Task: estimate the rev-vdW-DF2 result for the reaction HfNI3* → HfI3* + N* on Hf/N-terminated HfN(100) (remark: further bonds break past the saddle).
Answer: Hf-N bond length in the transition state (breaking bond) 3.88 Å, ν_imag of the transition state (magnitude, slab frozen) 35 cm-1, net Bader charge of the adsorbate at the transition state -1.90 e and E_ZPE(TS) − E_ZPE(IS) -0.02 eV